Within HSE06-D3(BJ)//r2SCAN+rVV10, the reaction [C2H5O]* + MoF6 → F* + [C2H5O]MoF5 at a full inhibitor layer of ethanol (bound by EtOH + OH* → C2H5O* + H2O; 5.4 per nm²) on amorphous Al2O3 with 7.2 OH per nm² (1.11 nm² cell) (remark: not checked against measurements; a higher saddle may lie on the way; from a constrained structure, not a true saddle; one patch of a glass that a learned potential made; the slab has a lower form) is found to have an E$_{TS}$ − E(separated reactants) of -0.15 eV and an activation barrier relative to the adsorbed state of 0.31 eV.
The reaction O-H* + SiMe3(NMe2) → O-SiMe3* + HNMe2 (SiMe3(NMe2) = (dimethylamino)trimethylsilane) on hydroxylated rutile SnO2(110), with 4.7 terminal OH and 4.7 bridging OH per nm² (lateral cell area: 1.29 nm²) was studied in r2SCAN+rVV10 (remark: this method missed its lab check on barriers; a lower path may exist; sensitive to the slab's thickness), where its E$_{TS}$ − E(separated reactants) equals -0.07 eV and its highest energy barrier from a minimum lying on the path itself equals 0.84 eV.